Calculated properties

We ran GGA-PBEsol on a substitutional Te impurity at the Br site (site 1 of 2) in Na2CaGeBr6 (R3, No. 146) (1 in every 18 substituted) and found that its net spin moment of the cell is 1 μB and its largest spin moment on one atom is 0.456 μB. When a substitutional Te impurity at the Cl site (2-fold site) in H4CdCN2OCl2 (P-1, No. 2) (1 in every 8 substituted) is calculated with r2SCAN+D3(BJ), the substitution energy is 3.20 eV. We ran HSE on a substitutional W impurity at the Sc site in ScHfZr2N (P2/m, No. 10) (1 in every 6 substituted) and found that its density of states within about 0.4 eV of the Fermi level is 0.623 states/eV per atom. When Co4Pd5PtNi2 (P1, No. 1) is calculated with GGA-PBEsol, the magnetic moment is 0.89 μB per atom. We ran r²SCAN on a substitutional In impurity at the Sn site in cubic WSnO4 (1 in every 4 substituted) and found that its substitution energy is 0.67 eV. We ran HSE on AgIF6 (Fm-3m) and found that its calculated widest gap near the Fermi level is 3.614 eV and its calculated gap between filled and empty levels is 3.614 eV. We ran HSE on Ge substituting for As in NiAs-type AlAs (P63/mmc) (1 in 36) (remark: doubtful: it includes the strain energy of another functional's geometry) and found that its substitution energy is 1.43 eV. We ran SCAN+rVV10 on a neutral Sn interstitial in CdSnCl6 (R-3) (32-atom cell, from the pure elements) (remark: doubtful: it includes the strain energy of another functional's geometry) and found that its formation energy is 0.24 eV.